Simulation summary

Within r²SCAN, an O atom (bonded to 1 In, 1 Ga and 1 Zn; 2.82 Å from the defect) at an O vacancy (charge +2; the missing O was bonded to 2 Ga and 1 Zn; nearest metals Zn at 1.8 Å, Ga at 2.2 Å, Ga at 2.3 Å, Zn at 2.9 Å and Zn at 3.4 Å) in a-InGaZnO4 (remark: not checked against measurements; a learned potential made the glass; without the cell's charged background, about 0.2 eV higher per unit of positive charge; with the core hole its sign may differ) is found to have an O 1s XPS binding energy shift (initial-state approximation) referenced to the mean of all O sites in the defect-free film of 0.16 eV and an initial-state chemical shift of the O 1s XPS binding energy from the same atom's defect-free value of 0.07 eV.